Calculated properties

Calculations on thermal ALD of Ti5Si3 on Si/Ti-terminated Ti5Si3(0001) from Ti(CH3)2Cp2, then Si2Cl6, then H2 (doses: 10 Pa for 2 s then 100 Pa for 10 s then 100 Pa for 10 s, with 5 s purges) with a mean-field microkinetic model on rev-vdW-DF2 (worse than guessing on published processes) (remark: this model missed its lab check; the model has no sink for the precursor's carbon, so any that stays limits growth; some by-products' volatility is assumed; saturation is unsure, as dense layers rebuild the surface; etching, with solid SiC favoured; that may be false, as this functional puts deposition too far uphill) yield a net number of Si atoms deposited per unit area per cycle at 300 °C of -1.1 atoms/nm² and a net number of Ti atoms deposited per unit area per cycle at 300 °C of -1.8 atoms/nm².